Simulation summary

| compound | symmetry | system | theory | remark | result |
|---|---|---|---|---|---|
| GaAs/In0.5Al0.25Ga0.25As0.3125P0.6875 heterojunction on In0.5Al0.25Ga0.25As0.3125P0.6875(001) | - | - | HSE06 + SOC | - | electron barrier from the first layer into the second 0.240 eV; hole barrier from the first layer into the second 0.407 eV; calculated first layer's gap 1.10 eV; calculated second layer's gap 1.75 eV |
| P-4m2 AlGaAs2 (100) [zincblende (110)]/R-3m BaTiF6 (11-20) stack | - | - | r²SCAN+rVV10 with HSE06 band edges | - | valence offset (film less substrate) 5.78 eV; conduction offset (film less substrate) 0.890 eV |
| C2/c Y2MoO6 (010)/R3m MoS2 (0001) stack | - | - | r²SCAN+rVV10 with HSE06 band edges | - | valence offset (film less substrate) -1.99 eV; conduction offset (film less substrate) -0.0733 eV |
| Fm-3m Ag (100)/Pbca PdSe2 (001) stack | - | - | r²SCAN+rVV10 with HSE06 band edges | this method failed a lab check: a barrier's change between two metals on one substrate | hole barrier 0.425 eV |
| orthorhombic SrGa2Si2O8 | Pnma, no. 62 | (1 1 0) facet | r2SCAN | perhaps lowered by a distortion | surface energy 0.91 J/m2 |
| Sn (100) coating on Ca-terminated CaSnO3 (010) | - | - | r²SCAN+rVV10 | this method failed a lab check: a work of adhesion's change between two substrates | work of separation 0.620 J/m²; work of adhesion (at most twice the metal's surface energy) 0.620 J/m²; contact angle 87.5 degrees |
| C2/m NbAs2 (001)/I4_1/amd Mo2N (101) | - | - | r²SCAN+rVV10 | - | shortest distance across 2.45 Å; contact potential 0.377 eV |
| C2/m CuAl(001) on Pm-3m RbGeI3(110) | - | - | r²SCAN+rVV10 with HSE06 band edges | this method failed a lab check: a barrier's change between two metals on one substrate | electron barrier 1.01 eV; hole barrier -0.649 eV |